Simulation summary

compound; system; method; remark; result
a-In2O3; O atom (bonded to 4 In at 2.14 to 2.38 Å), sample 6, generated by quenching, no defect introduced; HSE06 on r²SCAN geometries; "such values missed their lab check; a learned potential made the glass; the sign means little, as η is near 1"; ¹⁷O quadrupolar coupling constant C_Q 3.31 MHz
amorphous In-Ga-Zn oxide (In:Ga:Zn = 1:2:1); "O atom (bonded to 1 In, 2 Ga and 1 Zn; 3.22 Å from the defect) at an O vacancy holding two H (charge 0; as two H on metals; the missing O was bonded to 2 Ga and 1 Zn; nearest metals Ga at 1.7 Å, Zn at 2.6 Å, Ga at 2.6 Å, Ga at 3.1 Å and Ga at 3.1 Å)"; HSE06 on r²SCAN geometries; "such values missed their lab check; a learned potential made the glass; includes a lasting rearrangement of the glass; the sign means little, as η is near 1"; ¹⁷O quadrupolar coupling constant C_Q 1.02 MHz
amorphous In-Ga oxide (In:Ga = 1:2); "O atom (bonded to 1 In and 2 Ga; 2.52 Å from the defect) at interstitial H (charge -1; as H on metal; nearest metals Ga at 1.7 Å, Ga at 1.9 Å, In at 3.3 Å, Ga at 3.4 Å and Ga at 3.4 Å)"; HSE06 on r²SCAN geometries; "such values missed their lab check; a learned potential made the glass; usually not the lowest form at this charge"; ¹⁷O quadrupolar coupling constant C_Q 6.02 MHz
In-Ga-Zn oxide (amorphous, 2:3:1 metal atomic ratio); "O atom (bonded to 2 In and 2 Ga; 3.27 Å from the defect) at an O vacancy (charge +2; the missing O was bonded to 1 In and 2 Ga; nearest metals Ga at 2.3 Å, Ga at 2.4 Å, In at 2.6 Å, Zn at 2.8 Å and Ga at 3.1 Å)"; DFT-r2SCAN; "such values missed their lab check; a learned potential made the glass; includes a lasting rearrangement of the glass"; "¹⁷O quadrupolar coupling constant C_Q 3.75 MHz; EFG asymmetry parameter η 0.72"
amorphous In-Zn-O with In:Zn = 5:1; "O atom (bonded to 3 In and 1 Zn; 3.88 Å from the defect) at an O vacancy with one H 4.1 Å away (charge +1; as H on metal; the missing O was bonded to 4 In; the metals nearest to the vacant site are In at 2.2 Å, In at 2.3 Å, In at 2.5 Å, In at 2.7 Å and Zn at 2.9 Å)"; LAK on r²SCAN geometries; "such values missed their lab check; a learned potential made the glass; the sign means little, as η is near 1"; ¹⁷O quadrupolar coupling constant C_Q 2.33 MHz
In-Ga-Zn oxide (amorphous, 3:2:1 metal atomic ratio); "O atom (bonded to 3 In and 1 Zn; 3.87 Å from the defect) at an O vacancy holding one H (charge -1; as H on metal; the missing O was bonded to 2 In, 1 Ga and 1 Zn; nearest metals Ga at 1.6 Å, In at 2.1 Å, In at 2.2 Å, Zn at 2.9 Å and Zn at 3.0 Å)"; LAK on r²SCAN geometries; "such values missed their lab check; a learned potential made the glass; it may ionize in a larger cell; metals trap two of the electrons, and in HSE06 such forms are almost never as stable as charge +1"; ¹⁷O quadrupolar coupling constant C_Q 4.92 MHz
amorphous In-Ga-O with In:Ga = 1:5; O atom (bonded to 1 In and 2 Ga at 1.84 to 2.15 Å), sample 3, generated by quenching, no defect introduced; HSE06 on r²SCAN geometries; "such values missed their lab check; a learned potential made the glass"; ¹⁷O quadrupolar coupling constant C_Q 5.58 MHz
amorphous InGaZnO4; "O atom (bonded to 2 In and 1 Ga; 3.99 Å from the defect) at interstitial H (charge +1; as a hydroxyl; nearest metals Ga at 2.5 Å, Ga at 2.5 Å, In at 2.8 Å, In at 2.8 Å and Ga at 3.2 Å)"; HSE06 on r²SCAN geometries; "such values missed their lab check; a learned potential made the glass; includes a lasting rearrangement of the glass"; ¹⁷O quadrupolar coupling constant C_Q 5.54 MHz
amorphous In-Ga-O with In:Ga = 3:1; "O atom (bonded to 2 In and 2 Ga; 3.94 Å from the defect) at interstitial H (charge -1; as H on metal; nearest metals Ga at 1.7 Å, In at 2.3 Å, Ga at 2.9 Å, Ga at 3.2 Å and In at 3.3 Å)"; LAK on r²SCAN geometries; "such values missed their lab check; a learned potential made the glass; usually not the lowest form at this charge"; ¹⁷O quadrupolar coupling constant C_Q -2.28 MHz
amorphous In-Zn-O with In:Zn = 1:2; O atom (bonded to 4 Zn at 1.92 to 2.20 Å), sample 3, generated by quenching, no defect introduced; HSE06 on r²SCAN geometries; "such values missed their lab check; a learned potential made the glass"; ¹⁷O quadrupolar coupling constant C_Q 2.22 MHz
In-Ga-Zn oxide (amorphous, 1:3:6 metal atomic ratio); "O atom (bonded to 1 In, 1 Ga and 1 Zn; 3.00 Å from the defect) at an O vacancy holding one H (charge +1; as H on metal; the missing O was bonded to 1 Ga and 3 Zn; nearest metals Zn at 1.8 Å, Zn at 1.8 Å, Zn at 2.7 Å, Zn at 2.9 Å and Ga at 2.9 Å)"; LAK on r²SCAN geometries; "such values missed their lab check; a learned potential made the glass; includes a lasting rearrangement of the glass"; ¹⁷O quadrupolar coupling constant C_Q 4.14 MHz
In-Ga-Zn oxide (amorphous, 1:4:1 metal atomic ratio); O atom (bonded to 3 Ga at 1.84 to 1.91 Å) (the 3rd highest in coupling of 3 such), sample 4, generated by quenching, no defect introduced; HSE06 on r²SCAN geometries; "such values missed their lab check; a learned potential made the glass"; ¹⁷O quadrupolar coupling constant C_Q 4.13 MHz
amorphous In-Ga-Zn oxide (In:Ga:Zn = 10:1:1); "O atom (bonded to 3 In and 1 Ga; 2.98 Å from the defect) at interstitial H (charge +1; as a hydroxyl; nearest metals Zn at 2.5 Å, In at 2.7 Å, In at 2.8 Å, In at 2.8 Å and In at 3.4 Å)"; HSE06 on r²SCAN geometries; "such values missed their lab check; a learned potential made the glass"; ¹⁷O quadrupolar coupling constant C_Q -2.60 MHz
In-Ga-Zn oxide (amorphous, 4:1:1 metal atomic ratio); "O atom (bonded to 2 In, 1 Ga and 1 Zn; 3.01 Å from the defect) at interstitial H (charge -1; as a hydroxyl; nearest metals Ga at 2.5 Å, Ga at 2.5 Å, In at 2.6 Å, In at 2.7 Å and In at 2.8 Å)"; DFT-r2SCAN; "such values missed their lab check; a learned potential made the glass; the structure isn't a minimum in HSE06; metals trap two of the electrons, and in HSE06 such forms are almost never as stable as charge +1"; "¹⁷O quadrupolar coupling constant C_Q -0.92 MHz; EFG asymmetry parameter η 0.43"
amorphous In-Ga-O with In:Ga = 1:1; O atom (bonded to 3 In and 1 Ga at 1.88 to 2.32 Å), sample 7, generated by quenching, no defect introduced; DFT-r2SCAN; "such values missed their lab check; a learned potential made the glass"; "¹⁷O quadrupolar coupling constant C_Q -2.97 MHz; EFG asymmetry parameter η 0.48"
amorphous In-Ga-Zn oxide (In:Ga:Zn = 2:1:1); "O atom (bonded to 1 In, 1 Ga and 1 Zn; to 2 In, 1 Ga and 1 Zn without the defect; 2.62 Å from the defect) at an O vacancy with one H 3.7 Å away (charge -1; as H on metal; the missing O was bonded to 1 In, 1 Ga and 1 Zn; the metals nearest to the vacant site are In at 2.2 Å, In at 2.6 Å, Ga at 3.3 Å, Zn at 3.6 Å and Ga at 3.8 Å)"; HSE06 on r²SCAN geometries; "such values missed their lab check; a learned potential made the glass; it may ionize in a larger cell; metals trap two of the electrons, and in HSE06 such forms are almost never as stable as charge +1; includes a lasting rearrangement of the glass"; ¹⁷O quadrupolar coupling constant C_Q 6.41 MHz